Ta2Si (No. 140), 0.2 atomic percent excess tantalum | PBEsol + dilute-defect thermodynamics (remark: the same calculation in r2SCAN missed its lab check on diffusion in compounds; a lower path may exist) | effective activation energy at 300 °C of diffusion by the Si antisite-vacancy pair, formation plus migration (along c) 11.84 eV
(41-51) twin boundary in MoP with the WC structure | RPBE (remark: not checked against measurements) | work of separation 2.43 J/m²
α-cristobalite SiO2(101) at a single-silanol coverage of 4.9 groups/nm², etch step (*O)3Si(OCH3) + H2O(g) → (*O)2Si(OCH3)(OH) + *OH (H2O breaking the Si-O back bond), supercell cross-section 1.63 nm² | r²SCAN+rVV10 | highest occupied level of the slab (before the step, relative to vacuum) -7.68 eV | lowest unoccupied level of the slab (before the step, relative to vacuum) -1.42 eV | change in the cell's outward dipole (at the transition state, from the surface before the step) 0.08 e Å
amorphous HfO2 surface bearing 6.7 OH groups per nm², reaction [C4H9S]* + HfCl4 → Cl* + [C4H9S]HfCl3 at a full inhibitor layer of butanethiol (bound by BuSH + OH* → C4H9S* + H2O; 3.3 per nm²), simulation cell cross-section 1.19 nm² | optB88-vdW//r²SCAN+rVV10 (remark: not checked against measurements; from a constrained structure, not a true saddle; one patch of a glass that a learned potential made; the products lie above the transition state) | transition-state energy (relative to the separated reactants) -0.47 eV
F-terminated wurtzite ZnO(10-10) with 11.9 F/nm², ligand transfer F* + AlCl(CH3)2 → Cl* + AlF(CH3)2, which hands Cl to a top Zn atom (originally bonded to 4 F and 1 O; already with 1 Cl in place of as many F), 1.34 nm^2 surface supercell | r²SCAN+rVV10 (remark: the surface is metastable, as it has a lower form) | Bader charge of the reacting Zn atom at the transition state 1.35 e | Bader charge of the reacting F atom at the transition state -0.89 e | Bader charge of the reacting Al atom at the transition state 2.42 e | Bader charge of the reacting Cl atom at the transition state -0.68 e
3C-SiC (F-43m), B on Si's site next to interstitial H, in its lowest form at each charge | r2SCAN meta-GGA (remark: not checked against measurements) | lowest principal value of the elastic dipole (positive if it expands the crystal) (charge 0) -8.0 eV | middle principal value of the elastic dipole (positive if it expands the crystal) (charge 0) -8.0 eV | highest principal value of the elastic dipole (positive if it expands the crystal) (charge 0) 10.3 eV
α-Al2O3, N–C defect pair (N_O–C_Al), lowest-energy configuration for each charge state | r2SCAN meta-GGA (remark: not checked against measurements) | relaxation volume (charge -2, Fermi level at the valence band top) 10.7 Å³ | relaxation volume (charge -2, Fermi level at the conduction band bottom) -5.2 Å³ | slope of the formation energy with tensile biaxial strain in the (001) plane (charge -2, Fermi level at the valence band top) -411 meV/% | slope of the formation energy with tensile strain under uniaxial stress along [100] (charge -2, Fermi level at the valence band top, minimum over orientations) -178 meV/% | slope of the formation energy with tensile strain under uniaxial stress along [100] (charge -2, Fermi level at the valence band top, maximum over orientations) -85 meV/%
diamond cubic Si (No. 227), H–Pd defect pair (H_i–Pd_Si), charge 0, spin 1/2, about C1 symmetry, nucleus: Si with 4 Si at 2.34 to 2.36 Å, 5.97 Å from the atom with the most spin | r²SCAN on HSE06 geometries | net spin on the atom (in its Voronoi cell) 0.035 electrons
gaseous Rh(CH2CHCHCH2)Cp | ωB97M-V//PBE0-D3(BJ) | ground-state spin multiplicity 1
Cu (Fm-3m), solute Sn on the (111) surface, unreconstructed, with the A step (close-packed, with a square microfacet), on the vicinal (557) surface with terraces 12.4 Å wide, one Sn per 7.6 Å of step, with Sn as an adatom on the terrace, in an hcp hollow | GGA-PBEsol (remark: not checked against measurements; on a coarse k-mesh) | energy above its best site as an adatom on the terrace 0.00 eV
oxygen replacing one titanium atom 4.6 Å below the C54 TiSi2(131) surface terminated by silicon and titanium, lattice parameters a < b < c, O moves off the lattice site on relaxation | BEEF-vdW on rescaled rev-vdW-DF2 geometries (remark: the same calculation in rev-vdW-DF2 missed its lab check on pure metals) | substitution energy (O taken from gaseous H2O minus H2, Ti returned to solid Ti) 3.62 eV
gaseous RuH(CO)3, name: tricarbonylhydridoruthenium | ωB97M-V//ωB97X-D3(BJ) (remark: not checked against measurements) | vertical ionization energy 8.87 eV | adiabatic ionization energy 7.20 eV | anion vertical detachment energy 2.92 eV
Al_ad on free-standing monolayer PdSe2 (pentagonal) | rev-vdW-DF2 (remark: depends on the cell's size; not checked against measurements) | formation energy when neutral (from fcc Al) -0.06 eV
rutile TiO2 with 2 Al for Ti and 1 O vacancy in 16 formula units, lowest arrangement found, (101) film strained 50% of the way to the lattice of MoO2, space group P1, the ideal rutile cell's axes | PBEsol on r²SCAN+rVV10 geometries (remark: not checked against measurements; the rutile cell can't hold a distortion that may lower it; for one orientation of the dopants) | mean Born effective charge of Al along a 3.86 e | mean Born effective charge of Al along b 3.94 e | mean Born effective charge of Al along c 3.51 e | mean Born effective charge of Ti along a 5.17 e | mean Born effective charge of Ti along b 5.35 e | mean Born effective charge of Ti along c 6.99 e
bulk SnO2 (P42/mnm) in which Sb substitutes for 4.17 mol% of the Sn (dopant density 1.1×10²¹ cm⁻³), periodic dopants in charge state q = 0, undoped lattice parameters from r2SCAN, w/o SOC | r2SCAN meta-GGA (remark: not checked against measurements; the Fermi level is uncertain) | Fermi level above the conduction band edge 1.289 eV
gas-phase reaction Al(N(CH3)2)3 → Al(N(CH3)2)2 + N(CH3)2 | ωB97M(2)//PBE0-D3(BJ) (remark: not checked against measurements) | reaction enthalpy at 298 K 390.3 kJ/mol
the gas-phase dissociative electron attachment e⁻ + CH2FCHF2 → CHF2 + CH2F⁻, parent molecule: 1,1,2-trifluoroethane | r²SCAN-D4//ωB97X-D3(BJ) (remark: not checked against measurements) | thermochemical threshold energy at 0 K 3.64 eV
amorphous Ta2O5 with 4.7 OH groups per square nanometer, reaction O-Hf(C5H5)(NMe2)2* + H2O → O-Hf(C5H5)(NMe2)(OH)* + HNMe2 (co-reactant's ligand exchange; following O-H* + HfCp(NMe2)3 → O-Hf(C5H5)(NMe2)2* + HNMe2; the grafted Hf is bonded to one O of the surface), periodic surface cell, 1.27 nm² | ωB97M-V//r²SCAN+rVV10 (remark: r2SCAN+rVV10 missed its lab check on barriers; a higher saddle may lie on the way; a lower path may exist; one patch of a glass that a learned potential made; the barrier may be largely the molecule's release from another site) | activation barrier (from the adsorbed state) 0.66 eV | transition-state energy (relative to the separated reactants) -0.16 eV
zinc-blende BP (F-43m), Cl on P's site, charge +2 | HSE06 hybrid DFT (remark: from a small supercell, whose images affect the defect strongly) | distance from Cl to B (the 4 nearest B) 2.16 Å | stretching force constant between Cl and B (the 4 nearest B) -2.0 eV/Å²
gas-phase DEA channel Ni(CO)3(OH2) + e⁻ → Ni(CO)3⁻ + H2O | PBE0-D3(BJ)//ωB97X-D3(BJ) (remark: not checked against measurements) | thermochemical threshold energy at 0 K -1.01 eV
HfZrO4 (No. 7), O–O defect pair (O_i–O_i), polar orthorhombic polymorph, (001) planes occupied alternately by hafnium and zirconium, defect of net charge 0 at the oxygen position 2.04 to 2.16 Å from 2 Zr and 2.13 Å from 1 Hf | r2SCAN meta-GGA | Bader charge of Zr (one atom 3.5 Å from the defect's centre) 2.65 e | Bader charge of O (mean over 2 atoms 3.6 Å from the defect's centre) -1.34 e | Bader charge of O (one atom 4.6 Å from the defect's centre) -1.34 e | Bader charge of O (one atom 4.7 Å from the defect's centre) -1.34 e | Bader charge of O (one atom 5.7 Å from the defect's centre) -1.34 e
wurtzite AlN with Mg on 16.7% of the cation sites and Zr on 16.7% of the cation sites, (0001) film at 0% biaxial strain, one quasi-random Al32Mg8Zr8N48 cell | DFT-LDA (remark: not checked against measurements) | longitudinal sound speed along c at open circuit 8.49 km/s
gaseous SF6, name: sulfur hexafluoride | ωB97X-D3(BJ) | S-F distance (center to ligand) 1.571 Å | smallest F-S-F angle 90 degrees | largest F-S-F angle 180 degrees
BuOH adsorbed on bare TiN(100), molecular adsorption, coverage 0.86 nm⁻² | vdW-DF2 (remark: the same calculation in r2SCAN+rVV10 missed its lab check) | adsorption energy (negative if bound) -0.87 eV
formation of the Ga(GeH3)Cl⁺/Cl⁻ ion pair (cation rearranged) in electron collisions with free Ga(GeH3)Cl2 molecules | CCSD(T)//ωB97X-D3(BJ) (remark: not checked against measurements) | thermochemical threshold energy at 0 K 7.06 eV
Co substituting for Cu at the Σ5 (310)[001] symmetric tilt grain boundary in θ-CuAl2, one solute per 0.91 nm² of boundary area | RPBE (remark: not checked against measurements) | Rice-Wang change in the work of separation per solute atom (negative if embrittling) (solute at its most stable site on either fracture surface) 0.05 eV
zinc-blende GaAs (No. 216), As vacancy defect (Vac_As), charge +2, spin 1/2, about C3v symmetry, nucleus: Ga with 4 As at 2.45 to 2.48 Å, 3.82 Å from the atom with the most spin, mean of 3 alike | PBEsol on HSE06 geometries (remark: this charge is never the stable one) | net spin on the atom (in its Voronoi cell) 0.007 electrons
two-atom system of uncharged Cr and Sb in free space, for the lowest-energy unrestricted determinant found | scalar-relativistic LDA (remark: unlike r2SCAN's) | net number of unpaired spins (1.2 Å apart) 1 | net number of unpaired spins (1.3 Å apart) 1 | net number of unpaired spins (1.4 Å apart) 3 | net number of unpaired spins (1.5 Å apart) 3
S in place of one Si atom in the top plane of the Si-terminated PtSi(011) surface, axes b < a < c | BEEF-vdW on rescaled rev-vdW-DF2 geometries (remark: the same calculation in rev-vdW-DF2 missed its lab check on pure metals; metastable, as the impurity lies lower away from the site) | substitution energy (S taken from gaseous H2S minus H2, Si returned to solid Si) 0.18 eV | segregation energy (from the like site 5.1 Å deep, negative if this site is favored) -1.67 eV
initially bare Si0.5Ge0.5(100), with buckled dimers (p(2×2)), after adsorbing 3.3 Br per nm², reaction 1/2 Br2(g) → Br(surface), 1.23 nm² cell | r²SCAN+rVV10 (remark: this method missed its lab check on metals; one random arrangement of the alloy) | mean reaction energy (from zero up to this coverage) -2.26 eV | mean reaction energy (from 1.6 per nm² up to this coverage) -2.30 eV
InGaZnO4 (amorphous, bare surface), N atom (bonded to N and O) of intact adsorbed N2O, surface coverage 0.86 nm⁻² | r²SCAN+rVV10 (remark: one small patch, and a learned potential made the glass) | bond length N-N 1.13 Å | bond length N-O 1.16 Å | height above the adsorbate-free surface's top heavy atom 1.2 Å
clean AlAs(110) surface, reaction P (adatom) + As (top layer) → P (top layer) + As (adatom) (incorporation of an adatom), periodic surface cell, 1.36 nm² | RPBE//r²SCAN+rVV10 (remark: not checked against measurements) | incorporation energy (negative if favourable) -0.26 eV